[DFT (PBE)] Ca2PbF6 (space group P-3m1, trigonal), (10-10) surface, t_film = 13.9 Å: nearest-neighbor distance averaged over all atoms = 2.327 Å, slab thickness between the outermost nuclei = 13.02 Å, shortest interatomic distance = 2.122 Å
[DFT (PBEsol)] PtNiCuAl3 (space group R3m, rhombohedral), Sn on the Al site (next to 3 Al, 3 Cu, 3 Ni and 1 Pt), substituted fraction x = 1/12: density of states within about 0.4 eV of the Fermi energy = 0.494 states/eV per atom
[DFT (PBEsol)] Pd2SeO (space group Fmmm, orthorhombic) (remark: doubtful): density of states within about 0.4 eV of the Fermi energy = 0.412 states/eV per atom
[revPBE] IrMoO5 (space group Amm2, orthorhombic): density of states within about 0.2 eV of the Fermi energy = 0.288 states/eV per atom
[HSE06@PBE] SiO2 (space group R32, rhombohedral): calculated electronic band gap = 7.38 eV; vs observed: SiO2 (phase not stated): band gap 9.0 eV (300 K)
[hybrid DFT (HSE06)] MgZnSe2 (space group P6_3mc, hexagonal): calculated electronic band gap = 2.62 eV
[DFT (PBEsol)] TaVRu2 (space group P4/mmm, tetragonal), (110) surface, t_film = 6.2 Å: density of states within about 0.2 eV of the Fermi energy = 1.028 states/eV per atom
[DFT (PBE)] Ti3GeO8 (space group P2/m), neutral Ti vacancy (site 2 of 2), 48-atom cell: average outward breathing displacement of the defect's nearest neighbours = 0.162 Å, maximum displacement of a host atom from its unrelaxed position = 0.203 Å
[PET-OMAD-S (machine-learned potential)] SnSi3 (space group Pmn2_1, orthorhombic), (100) surface, 4.0 Å slab, dangling bonds saturated with H: surface formation energy with respect to the bulk and H2 molecules = 0.190 J/m²
[hybrid DFT (HSE06)] Y3In2N5 (space group R-3m): calculated largest energy gap near the Fermi level = 2.518 eV, calculated occupied-unoccupied gap = 2.518 eV
[DFT (PBE)] AlGaSe2, 2D slab: calculated electronic band gap = 2.18 eV
[SevenNet-l3i5 (machine-learned potential)] ScIn2GaO6 (space group P-6m2, hexagonal): V/N = 12.6 Å³ per atom
[r2SCAN+rVV10] Sb2SeTe2 (space group R3m), sheet, 3 layers (remark: doubtful): ionisation energy = 5.55 eV
[DFT (PBE)] Pd3Zn (space group P6_3/mmc, hexagonal), neutral Zn vacancy defect, supercell of 24 atoms: average outward breathing displacement of the defect's nearest neighbours = -0.008 Å, maximum displacement of a host atom from its unrelaxed position = 0.019 Å
[rev-vdW-DF2] PbC2O4 (space group P-1), sheet, 1 layer: ionisation energy = 6.08 eV
[SCAN] ScAl2BiO6 (space group R3): V/N = 10.4 Å³ per atom